First-principles data

Cs2HOCl (P21/m) / TASK (remark: doubtful) / directionally averaged hole effective mass (harmonic mean) 5.700 m₀
Hf3Co2Zn3 (P31m), neutral Co vacancy, 24-atom cell, from the pure elements / TM (remark: doubtful: it includes the strain energy of another functional's geometry) / defect formation enthalpy ΔH_f 1.10 eV
MgCu2SiS4 (Pmn21), Ag substitutional on Mg, 1/4 substitution / DFT-LDA (remark: doubtful: it includes the strain energy of another functional's geometry) / substitutional energy 2.53 eV
Sc4PtZn2Ga (R-3m) / r2SCAN+SOC / N(E) within ~0.4 eV of E_F 0.510 states/eV per atom
FeIr2Rh, (100) film, about 8 Å thick ({110} on the underlying tetragonal axes), with Co for the outermost Fe / GGA-PBEsol / mean nearest-neighbour (NN) spacing 2.561 Å / height difference Δz between the highest and lowest atoms 5.509 Å / substituent–host nearest-neighbor distance in the film 2.550 Å
Ta8Ru (I4/mmm), (100) surface, 9.7 Å film / r2SCAN+SOC / work function φ 3.93 eV
BaSrSI2 (P1) / PET-OMAD-S+D3(BJ) (machine-learned potential) / atomic volume 36.2 Å^3/atom
Cu3P (P63cm), neutral Cu vacancy (site 4 of 4), 24-atom cell, P-rich / DFT-LDA (remark: doubtful: it includes the strain energy of another functional's geometry) / defect formation enthalpy ΔH_f 0.29 eV
Ni3Cu5 (Cmmm) / GGA-PBEsol / atomic volume 10.9 Å^3/atom
Rh3GeBi2 (Cmc21), (100) surface, d_slab = 5.8 Å / GGA-PBEsol / calculated band-gap energy 0.00 eV
Y3PtAl3Ge2 (P-62m), (10-10) surface, d_slab = 18.0 Å / GGA-PBEsol / work function φ 2.98 eV
NbCo4Pt (F-43m), neutral vacant Pt site, 24-atom supercell / r2SCAN+rVV10 / N(E) within ~0.4 eV of E_F 0.890 states/eV per atom / spin polarisation of the electronic states near the Fermi level -54.19 % / total spin moment m_s of the cell 24.29 μ_B / maximum site-projected spin moment 1.822 μ_B
YGa5Al (P4/mmm) / GGA-PBEsol / bulk elastic modulus 69 GPa
Cs2GeSb2 (C2/c), In substitutional on Ge, 1/6 substitution / PET-OMat-S (machine-learned potential) / substitutional energy -0.22 eV
AgCu2Zn3 (P4/mmm), neutral Ag-on-Zn antisite defect (14-fold site), 24-atom supercell / GGA-PBEsol (remark: doubtful) / N(E) within ~0.4 eV of E_F 0.246 states/eV per atom
TlCuBiCl6 (C2), (100) surface, d_slab = 3.5 Å / r2SCAN+rVV10 / electron affinity χ 5.75 eV
TiTa2Ru4Al (P4/mmm), (110) surface, d_slab = 8.7 Å / HSE (remark: doubtful: it includes the strain energy of another functional's geometry) / surface energy γ 2.55 J m⁻²
BaTeS3 (Pnma), Sr substitutional on Ba, 1/8 substitution / DD-r2SCANH / calculated largest eigenvalue gap in the neighborhood of the Fermi level 3.149 eV / calculated energy separation between the highest filled and lowest empty states 3.149 eV
CdHgZnSe3 (Cm), (010) surface, d_slab = 4.2 Å / GGA-PBEsol / surface energy γ 0.25 J m⁻²
Ba3IrO7 (P4/mbm), (100) surface, d_slab = 3.9 Å / GGA-PBEsol / work function φ 4.50 eV
Cu7Al3 (C2/m), (110) surface, d_slab = 3.6 Å / r²SCAN (remark: doubtful: the cells may differ in a second way, such as a distortion that only some of them made, so their differences needn't come from the stated change) / work function φ 4.47 eV
V2MoFe (Fm-3m) / HSE / N(E) within ~0.4 eV of E_F 0.264 states/eV per atom
PuOF (P4/nmm) / HSE / total magnetic moment per atom 1.67 μB/atom
Rb2OsO4 (I-42m) / sX-LDA / calculated band-gap energy 2.03 eV